First-principles data

Task: estimate the PBE result for GaAl2Tl3Zn3O12 (No. 8).
Answer: mean distance from Ga to its 5 nearest neighbours 1.997 Å and mean distance from Al to its 5 nearest neighbours 1.908 Å